Computed values

compound & symmetry & functional & result \\
\hline
V$_2$Se$_3$ & C2/c & r²SCAN & electric field gradient V$_{zz}$ at V -3.45 ×10²¹ V/m²; asymmetry parameter η of the V EFG tensor 0.52; absolute value of the nuclear quadrupole coupling constant of vanadium 4.34 MHz; highest nuclear quadrupole resonance frequency of vanadium 0.905 MHz \\
Ir$_2$NiGa & P4/mmm & r²SCAN & C11 446 GPa; C12 119 GPa; C13 223 GPa; C33 342 GPa; C44 166 GPa; C66 45.6 GPa \\
TlAuI$_3$ & C2/m & r²SCAN+rVV10 & average volume per atom 38 A^3/atom \\
CeScS3 & Cmcm & r²SCAN & local magnetic moment on Ce 0.96 Bohr magnetons \\
C$_4$H$_{10}$N$_{12}$O$_2$ & Cc & HSE & theoretical smallest direct band-gap energy E$_g$,dir 4.09 eV; theoretical E$_{gap}$ with SO coupling 3.95 eV \\
SrMgSn & Pnma & r²SCAN & C11 84.5 GPa; C12 16.9 GPa; C13 17.0 GPa; C22 85.8 GPa; C23 32.5 GPa; C33 58.2 GPa \\
Ba4Sr9Ca2 & P-1 & r²SCAN & mean Bader atomic volume of barium 53.7 Å3; mean Bader atomic volume of strontium 54.2 Å3; mean Bader atomic volume of calcium 70.0 Å3 \\
Tl$_2$TiW$_3$O$_{12}$ & C2 & r²SCAN & occupation n_6s per Tl atom 1.9; centre of gravity of the occupied Tl 6s states with respect to the top of the valence band -2.29 eV; occupation n_6p per Tl atom 0.4; centre of gravity of the occupied Tl 6p states with respect to the top of the valence band -2.27 eV; occupation n_3d per Ti atom 1.9; centre of gravity of the occupied Ti 3d states with respect to the top of the valence band -2.93 eV \\
Ni2PdGa3 & P4/mmm & r²SCAN & average interband ε₂ between 800 and 2500 nm 8.8 \\
Ti$_2$FeCo & P4/mmm & r²SCAN & λ at the reflectance dip 460 nm; reflectivity at the dip wavelength 50 % \\
Mg$_5$Pt$_6$Au & Immm & r²SCAN & intraband plasma frequency 5.81 eV; rms electron group velocity at E$_F$ 8.78 ×10⁵ m/s; λ × ρ$_0$ 13.4 ×10⁻¹⁶ Ω m²; lowest plasma frequency ω$_p$ 5.36 eV; max. plasma freq. 6.45 eV; ρλ along the most favorable axis 11.2 ×10⁻¹⁶ Ω m² \\
CsYZnBr6 & P312 & HSE & theoretical smallest direct band-gap energy E$_g$,dir 4.69 eV; theoretical E$_{gap}$ with SO coupling 4.53 eV; theoretical lowest direct energy gap with spin–orbit effects 4.53 eV \\
AgMnInTe3 & Cm & r²SCAN+rVV10 & C44 15.6 GPa; C55 13.3 GPa; C66 9.2 GPa; C15 -0.9 GPa; C25 -4.0 GPa; C35 6.1 GPa \\
Hf$_2$VZn & P4/mmm & r²SCAN & d$_{NN}$(Hf–Zn) 2.87 Å; d$_{NN}$(Hf–V) 2.88 Å \\
Gd10C4Cl17 & P-1 & r²SCAN+rVV10 & density of states effective mass for electrons 4.3 m_0; electron effective density of states (Nc) at 300 K 2.2e+20 cm^-3; energy offset of the next same-spin conduction band 0.10 eV; effective mass of holes 26 m_0; m*$_{DOS}$,h 9.0 m_0; effective density of states for holes at T = 300 K 6.8e+20 cm^-3 \\
Sc3Ge2 & P4/mbm & r²SCAN & real part of the dielectric function at 633 nm 6.3; optical dielectric constant (imaginary part, 633 nm) 19 \\